DFT results

Task: estimate the DFT-HSE06 result for KAlSe2 (potassium aluminum selenide) (space group I-42d) (under 6 GPa pressure).
Answer: cell volume per atom 24 Å³ per atom

Q: What does DFT (LDA) give for AsAlNSb (space group P3m1)?
A: The electronic density of states near the Fermi level (within about 0.2 eV) is 0.289 states/eV per atom.

Q: What does DFT-r2SCAN give for the La-Mg-Y compound La3Mg4Y (space group P4/mmm)?
A: The electronic density of states near the Fermi level (within about 0.2 eV) is 1.072 states/eV per atom.

Q: What does HSEsol give for the Nb-Mo compound NbMo8 (space group I4/mmm)?
A: The cell volume per atom is 15 Å³ per atom.

Task: estimate the DFT-PBEsol result for Ga2CoIr2FeHf2 (space group P-4m2).
Answer: formation energy per atom -0.6 eV per atom

Q: What does vdW-DF-cx give for NbGeC2 (space group P3m1) (remark: doubtful: it includes the strain energy of another functional's geometry)?
A: The formation energy per atom is 0.3 eV per atom.

Task: estimate the DFT-r2SCAN result for ZnTiCl6 (zinc titanium chloride) (space group Fm-3m).
Answer: ν_H 0.322, isotropic aggregate V_P 5.369 km s⁻¹, speed of sound (shear waves, polycrystal) 2.750 km s⁻¹ and Debye temperature Θ_D from the average sound velocity 304.4 K

Q: What does G0W0+BSE give for CaS2C2O6F6 (space group R-3) (+2.4% isotropic strain within the (0001) plane)?
A: The lowest direct exciton binding energy is 2.903 eV, the first bright exciton energy E_X is 8.142 eV and the index of refraction n at a wavelength of 589 nm accounting for electron-hole attraction is 1.453.

Task: estimate the BEEF-vdW result for Mg2SnHg2S5 (magnesium tin mercury sulfide) (space group R3m) (under 12 GPa pressure).
Answer: cell volume per atom 18 Å³ per atom

Task: estimate the OFR2 result for Sb4SeSTe4 (space group Pm) (remark: doubtful: the gap is so narrow that the bands may be inverted).
Answer: average electron effective mass 0.26 mₑ

Task: estimate the SevenNet-l3i5 (machine-learned potential) result for the La-Ir-Ga compound LaIr2Ga2 (space group I4/mmm) (remark: without LO-TO splitting).
Answer: highest-frequency Γ mode without LO–TO splitting 222 cm^-1

Q: What does DFT-r2SCAN give for Sc2Pt8P (scandium platinum phosphide) (space group P4/mmm) (under 1.5 GPa pressure)?
A: The cell volume per atom is 16 Å³ per atom.

Task: estimate the rev-vdW-DF2 result for CaBr2 (calcium bromide) (space group R-3m).
Answer: average electron effective mass 0.86 mₑ

Task: estimate the RPA@r2SCAN result for the Mg-Hf-Ti-Ag compound MgHfTiAg (space group P4mm).
Answer: formation energy per atom -0.1 eV per atom

Q: What does DFT-r2SCAN give for HfCo4Ge6 (space group I-42m) (+0.5% uniaxial strain along [110])?
A: The average transverse strain is -0.194 %.

Q: What does MACE-MPA-0 (machine-learned potential) give for Sr2HfPtO6 (strontium hafnium platinum oxide) (space group Fm-3m) (under 10 GPa pressure)?
A: The cell volume per atom is 13 Å³ per atom.

Task: estimate the DFT-HSE06 result for rock-salt TaC (space group Fm-3m) (-3.6% biaxial strain in the (111) plane).
Answer: electronic density of states near the Fermi level (within about 0.2 eV) 0.244 states/eV per atom, average band velocity magnitude at E_F 11.94 10⁵ m/s, strain-induced change in total energy 65.77 meV/atom and average in-plane normal stress (+ tensile, − compressive) -27.88 GPa

Q: What does PET-OMat-S (machine-learned potential) give for GeSiC3 (space group Imm2) (remark: without LO-TO splitting)?
A: The highest-frequency Γ mode without LO–TO splitting is 1028 cm^-1.

Task: estimate the TASK result for post-perovskite MgGeO3 (+0.5% isotropic strain within the (001) plane).
Answer: harmonic mean of the directional hole effective masses 1.637 mₑ

Q: What does PBE0-1/3 give for ScNaAs2O7 (space group C2) (under biaxial strain of +2% in the (001) plane, other dimensions fixed)?
A: The calculated lowest direct band-gap energy E_dir is 7.266 eV.

Task: estimate the vdW-DF result for La2Ir3InSi4 (lanthanum iridium indium silicide) (space group P-4m2) (under 1.5 GPa pressure).
Answer: calculated E_gap 0.0 eV

Q: What does SevenNet-l3i5 (machine-learned potential) give for ScBiSe3 (space group P21/m)?
A: The cell volume per atom is 29 Å³ per atom.

Q: What does PBEsol+SOC give for AgNiRhCl6 (space group P-31m)?
A: The magnetization M is 0.2 μ_B/atom.

Task: estimate the PET-OMat-S (machine-learned potential) result for CdTiPt6 (space group P4/mmm).
Answer: formation energy per atom -0.6 eV per atom